Within PBEsol, BaF4Sr [P4/nmm] (ε_biax = +0.5% in the (001) plane) is found to have a lowest optical phonon at the zone centre (negative if imaginary) of 63.65 cm⁻¹, a mean electronic relative permittivity of 2.352, a long-wavelength refractive index (mean over directions) of 1.534 and a birefringence (extraordinary less ordinary index) of -0.001.

Within vdW-DF-C09, a nanosheet of I2Mg is found to have a lowest optical phonon at the zone centre (negative if imaginary) of 29.06 cm⁻¹.

Within PET-OMAD-S (machine-learned potential), CGaGeV [R3m] is found to have a lowest optical phonon at the zone centre (negative if imaginary) of 42.62 cm⁻¹.

A nanosheet of HfSTe (+1.2% in-plane biaxial strain) was studied in PET-MAD-S 1.6 (machine-learned potential), where its lowest optical phonon at the zone centre (negative if imaginary) equals 94.95 cm⁻¹.